formula, case, theory, remark, acidity constant pK_a at 25 °C
reaction [WO2(HPO4)(OH)(H2O)2]⁻(aq) ⇌ [WO2(HPO4)(OH)2(H2O)]²⁻(aq) + H⁺(aq), "ligand, in any protonation state: phosphate", ωB97M-V/SMD//B3LYP-D4 with 12 explicit outer waters plus a DLPNO-CCSD(T) correction found without them, the same calculation in ωB97M-V/SMD missed its lab check; the method's mean absolute error on like measurements is 1.9 log units, 5.5